DFT results

- one Sc atom on free-standing monolayer 1T-HfS2 with one S vacancy in the upper face: rev-vdW-DF2 on r2SCAN+rVV10 geometries (remark: not checked against measurements; may not be converged) penetration barrier from above, relative to the landing site 2.08 eV, ΔE‡ for upward passage through the sheet, relative to the landing site on the lower face 2.17 eV